Computed values

We ran RPBE//rev-vdW-DF2 on the reaction Rh(CH2CHCH2)(CO)2* + O* → Rh(CH2CHCH)(CO)2* + OH* on Rh(211) precovered with 7.5 O per nm² (1.07 nm² cell) (remark: the layer rearranges into a higher form than its reference, and a lower one may exist; it binds differently on the clean surface) and found that its ΔE_TS relative to the clean surface (gas-phase reference for both) is 2.65 eV.

We ran optB88-vdW//rev-vdW-DF2 on the reaction HI* → H* + I* on Mo(110) precovered with 1.1 PhMe per nm² (in-plane cell area 1.75 nm²) (remark: the same calculation in rev-vdW-DF2 missed its lab check on clean surfaces' barriers; the clean surface was searched harder than the layer; the clean surface's cell may differ in width; the clean surface's value is doubtful) and found that its ΔE_TS relative to the clean surface (gas-phase reference for both) is 0.07 eV.

When the reaction HCOOH* → COOH* + H* on Ir(211) precovered with 1.6 (Cp) per nm² (1.82 nm² cell) is calculated with RPBE//rev-vdW-DF2 (remark: the clean surface's cell may differ in width; the clean surface's value is doubtful), the ΔE_TS relative to the clean surface (gas-phase reference for both) is 0.15 eV.

When the decomposition of surface-bound N₂O to surface-bound NO and N on Ru(0001) with 2.9 coadsorbed CH₂CHCH₂ per nm² (in-plane cell area 1.02 nm²) is calculated with rev-vdW-DF2 (remark: this method missed its lab check on clean surfaces' barriers; the clean surface's value is doubtful), the ΔE_TS relative to the clean surface (gas-phase reference for both) is -0.23 eV.